When an O atom (neighbours Zn at 2.12 Å (which has 4 O), In at 2.12 Å (5 O), In at 2.16 Å (3 O), Zn at 2.27 Å (4 O); 2.98 Å from the defect) at an O vacancy holding one H (charge 0; as H on metal; the missing O was bonded to 1 In, 1 Ga and 1 Zn; nearest metals In at 1.5 Å, Ga at 1.8 Å, Zn at 2.2 Å, Zn at 3.4 Å and Zn at 3.5 Å) in InGaZnO₄ in a low-density amorphous state at 5.24 g/cm³ is calculated with LAK on r2SCAN geometries (remark: not checked against measurements; a learned potential made the glass; this form is never the stable one in HSE06), the isotropic ¹⁷O hyperfine coupling is -53.4 MHz, the principal ¹⁷O hyperfine value (smallest in size) is -46.4 MHz, the principal ¹⁷O hyperfine value (middle in size) is -46.7 MHz and the principal ¹⁷O hyperfine value (largest in size) is -67.3 MHz.